DFT results

SiC [P6$_{3}$mc], mode I cleavage on (10-11), 4H polytype by DFT-r2SCAN (remark: this method missed its lab check; may depend on the slab's thickness; leaves out plastic flow and lattice trapping) → Griffith K_Ic for the least tough crack-front direction 1.79 MPa m^0.5, mode I critical stress intensity factor from the Griffith criterion, maximized over crack-front directions 1.81 MPa m^0.5
neutral He atom interacting with a neutral Fe atom in vacuum, lowest electronic state found, relative to the separate atoms by scalar-relativistic Hartree-Fock (remark: not checked against measurements) → interaction energy at a separation of 0.6 Å 72.66 eV, interaction energy at a separation of 0.7 Å 45.45 eV, interaction energy at a separation of 0.8 Å 29.32 eV, interaction energy at a separation of 0.9 Å 19.27 eV, interaction energy at a separation of 1 Å 13.00 eV, interaction energy at a separation of 1.1 Å 9.050 eV
the gas-phase dissociative electron attachment e⁻ + BO(OH) → BO + OH⁻ by CCSD(T)//ωB97X-D3(BJ) (remark: not checked against measurements) → thermochemical onset at 0 K 4.28 eV
adsorbed CH$_{3}$CHC on the Si termination of C49-TiSi$_{2}$(021) (indexed with a < c < b) by rev-vdW-DF2 → d(C_ads–Si_surf), shortest 1.84 Å, d(C_ads–Ti_surf), shortest 2.27 Å, C–C bond distance in the adsorbate 1.51 Å, carbon–hydrogen bond length in the adsorbate 1.10 Å
amorphous InGaZnO$_{4}$ (a-InGaZnO$_{4}$), Zn atom (neighbours O at 1.89, 1.93 and 1.99 Å; nearest metal Ga at 2.91 Å; 2.24 Å from the defect) at an O vacancy (charge +1; the missing O was bonded to 2 In, 1 Ga and 1 Zn; nearest metals In at 2.0 Å, Zn at 2.2 Å, Ga at 2.3 Å, In at 2.8 Å and Zn at 3.2 Å) by HSE06 on r2SCAN geometries (remark: a learned potential made the glass; it may ionize in a larger cell; this form is never the stable one in HSE06) → local s spin magnetization inside the PAW sphere 0.015 electrons, p contribution to the atom's net spin in its projector augmented-wave (PAW) sphere 0.020 electrons, d-orbital spin population in the atom's PAW sphere 0.009 electrons
adsorbate-free monoclinic HfO$_{2}$(001) surface, ordered monolayer of the phosphonic acid C11H25O4P (R-PO(OH)2 → RPO3H* + H*, R = 11-hydroxyundecyl, H* on a surface anion) by rev-vdW-DF2 (remark: not checked against measurements; a small difference, which magnifies errors; at one density or more, includes a rearrangement of the surface; at one density or more, protons moved, so the layer isn't quite the equation's product) → incremental reaction energy per added molecule (2.53 → 3.79 nm⁻², negative if exothermic) -3.9 eV
Y-doped wurtzite Al$_{0.75}$Sc$_{0.25}$N with Y on 8.33% of cation sites, stress-free, one quasi-random Al32Sc12Y4N48 cell, lowest unconstrained path found for polarization reversal in 48 formula units by HSE06 on r2SCAN+rVV10 geometries (remark: not checked against measurements) → ferroelectric switching barrier 60.0 meV per formula unit
I-loss channel forming MgI⁻ in DEA to gaseous MgI$_{2}$ by B2GP-PLYP-D3(BJ)//ωB97X-D3(BJ) (remark: not checked against measurements) → thermochemical onset at 0 K 1.67 eV
amorphous 1:3:2 indium-gallium-zinc oxide, O atom (bonded to 2 In and 1 Ga; 3.47 Å from the defect) at interstitial H (charge +1; as a hydroxyl; nearest metals Ga at 2.4 Å, Ga at 2.5 Å, Ga at 2.5 Å, Ga at 2.7 Å and In at 3.2 Å) by LAK on r2SCAN geometries (remark: such values missed their lab check; a learned potential made the glass) → ¹⁷O QCC (C_Q) 3.81 MHz
(001)-oriented SnF$_{4}$ surface, reaction Sn(hfac)* + 3 F* → Sn vacancy + SnF3(hfac)(g) at a top Sn atom (originally bonded to 6 F), 1.65 nm² cell by ωB97M-V//r2SCAN+rVV10 (remark: not checked against measurements) → etch product desorption energy 4.14 eV
(100)-oriented Si$_{0.5}$Ge$_{0.5}$ with every surface dimer passivated as Si–OH and Ge–H, on alternate sides of the dimer row, etch step (*Ge)(*GeH)(*Si)Si(OH) + H2O(g) → (*Ge)(*Si)Si(OH)2 + *GeH2 (H2O breaking the Si-Ge dimer bond), at the Si that starts bonded to O at 1.66, Si at 2.36, Ge at 2.40 and Ge at 2.46 Å, whose 2.46 Å bond breaks, 1.22 nm² cell by HSE06-D3(BJ)//r2SCAN+rVV10 with a ωB97M-V cluster correction (remark: not checked against measurements; one random arrangement of the alloy) → E$_{ads}$ of the reactant (negative if bound) -0.62 eV, reaction energy ΔE$_{r}$ (product relative to isolated reactants) -1.08 eV
splitting of chemisorbed SiCl$_{3}$CH$_{3}$ into adsorbed SiCl$_{2}$CH$_{3}$ and a chlorine adatom on Si-terminated TaSi$_{2}$(10-12) by harmonic transition-state theory on RPBE//rev-vdW-DF2 (remark: the reactant is unbound in this method, so this means little) → log10(k$_{f}$/s⁻¹) at 200 °C 2.6, log10(k$_{f}$/s⁻¹) at 300 °C 4.3, log10(k$_{f}$/s⁻¹) at 400 °C 5.4